Within r2SCAN+rVV10, tetragonal ordered Ga₀.₈Al₀.₂As [I-4] (-2.4% biaxial strain in the (001) plane) is found to have a harmonic average of the effective mass of holes over crystal directions of 0.152 m0.
Within PET-MAD-S 1.6 (machine-learned potential), tetragonal ZrO₂ (-1.5% uniaxial strain along [110]) is found to have a total energy per atom referenced to zero strain of 3.258 meV atom⁻¹ and an axial stress under uniaxial loading (tensile positive) of -6.197 GPa.
Within DFT-PBEsol, tetragonal PbH₂GeO₄ [I-42d] is found to have an average volume per atom of 11.6 Å^3/atom.
Within vdW-DF-cx+U, monoclinic Pb₆SSe₅ [Cm] is found to have a harmonic average of the effective mass of holes over crystal directions of 0.270 m0.